DFT results

formula, symmetry, system, functional, remark, result
diamond cubic Si, Fd-3m, "C on Si's site next to C on Si's site, net spin 0 μB at charge 0 and 1 μB at charge -1", DD-r²SCAN, the spin is unsure; may be a broken-symmetry spin state; the pair isn't bound at some charges; such values missed their lab check, PL band width W(0 K) for electron capture by the 0 state 0.10 eV; full width at half maximum of the emission band at 0 K for hole capture at charge -1 0.13 eV
monoclinic hafnium(IV) oxide, "P2_1/c, No. 14", "N-Ta pair (N_O–Ta_Hf), on O bonded to 4 Hf at 2.20 Å on average, magnetization 1 μB per cell at charge -1 and 2 μB per cell at charge -2", HISS, the pair isn't bound at some charges; the host also self-traps holes; such values missed their lab check, full width at half maximum of the emission band at 0 K for hole capture at charge -2 0.56 eV
hafnium zirconate (HfZrO4), "Pc, No. 7", "Ta-H pair (Ta_Hf–H_i), total spin moment of 1 μB in the -1 charge state and 0 μB in the -2 charge state, with a metastable structure in the -1 charge state", DFT-r2SCAN, the host also self-traps holes; such values missed their lab check, full width at half maximum of the emission band at 0 K for hole capture at charge -2 0.46 eV
rutile SnO2, -, "Re on the Sn site, μ_tot(q = +1) = 2 μB, μ_tot(q = 0) = 3 μB", HISS, such values missed their lab check, full width at half maximum of the emission band at 0 K for hole capture at charge 0 0.55 eV
quartz (silicon(IV) oxide), "P3_221, No. 154", "N-Li pair (N_O–Li_i), M_tot = 1 μ_B at q = +1, M_tot = 0 μ_B at q = 0", DFT-r2SCAN, such values missed their lab check, PL band width W(0 K) for electron capture by the +1 state 0.70 eV